First-principles data

RPBE against the same mixture relaxed again predicts that Co9Al (space group P4/m) (compare: mixture) has a RPBE reaction energy for formation from the competing phases of 84 meV/atom.
RPBE against the same mixture gives Dy2ScGe2 (space group P4/mbm) (compare: mixture) a RPBE reaction energy for formation from the competing phases of 17 meV/atom.
RPBE against the same mixture relaxed again predicts that HfMnB4 (space group Pbam) (compare: mixture) has a RPBE reaction energy for formation from the competing phases of 14 meV/atom.
RPBE against the same mixture relaxed again predicts that Cu8Si (space group Fm-3m) (compare: mixture) has a RPBE reaction energy for formation from the competing phases of 26 meV/atom.
RPBE against the same mixture relaxed again predicts that YScFe2CoIr (space group Cm) (compare: mixture) has a RPBE reaction energy for formation from the competing phases of 24 meV/atom.
RPBE against the same mixture relaxed again gives SrCaTiO4 (space group P4/nmm) (compare: mixture) a RPBE reaction energy for formation from the competing phases of 27 meV/atom.
RPBE against the same mixture relaxed again gives YPt7Al4 (space group I4/mmm) (compare: mixture) a RPBE reaction energy for formation from the competing phases of 42 meV/atom.
RPBE against the same mixture relaxed again predicts that Li2Ca9Ni2Pd5N4 (space group Pmm2) (compare: mixture) has a RPBE reaction energy for formation from the competing phases of 44 meV/atom.
RPBE against the same mixture relaxed again predicts that NiTh4N4 (space group I4/mmm) (compare: mixture) has a RPBE reaction energy for formation from the competing phases of 28 meV/atom.
RPBE against the same mixture relaxed again gives Fr2InCmCl6 (space group Fm-3m) (compare: mixture) a RPBE reaction energy for formation from the competing phases of -45 meV/atom.
RPBE against the same mixture relaxed again gives HfZr2Se4 (space group Pnnm) (compare: mixture) a RPBE reaction energy for formation from the competing phases of 67 meV/atom.
RPBE against the same mixture relaxed again predicts that ordered ThTe0.5S0.5 (space group P6_3/mmc) (compare: mixture) has a RPBE reaction energy for formation from the competing phases of 16 meV/atom.
RPBE against the same mixture relaxed again predicts that NiZn3 (space group Pm-3m) (compare: mixture) has a RPBE reaction energy for formation from the competing phases of 41 meV/atom.
RPBE against the same mixture relaxed again predicts that Hf2W3Tc2Zn (space group P4/mmm) (compare: mixture) has a RPBE reaction energy for formation from the competing phases of 63 meV/atom.
RPBE against the same mixture relaxed again gives HfIr12In3B2 (space group P-4m2) (compare: mixture) a RPBE reaction energy for formation from the competing phases of 24 meV/atom.
RPBE against the same mixture relaxed again gives Sc2Ir5AlB2 (space group P4/mbm) (compare: mixture) a RPBE reaction energy for formation from the competing phases of -72 meV/atom.
RPBE against the same mixture relaxed again predicts that Ni2ZrSn (space group Fm-3m) (compare: mixture) has a RPBE reaction energy for formation from the competing phases of 50 meV/atom.
RPBE against the same mixture relaxed again predicts that TaOs2 (space group I4_1/amd) (compare: mixture) has a RPBE reaction energy for formation from the competing phases of 18 meV/atom.
RPBE against the same mixture relaxed again gives Ta2NiH3 (space group Cc) (compare: mixture) a RPBE reaction energy for formation from the competing phases of 24 meV/atom.
RPBE against the same mixture relaxed again predicts that HfW4C5 (space group R3m) (compare: mixture) has a RPBE reaction energy for formation from the competing phases of 93 meV/atom.
RPBE against the same mixture predicts that Ti2NiB3 (space group Cmcm) (compare: mixture) has a RPBE reaction energy for formation from the competing phases of 21 meV/atom.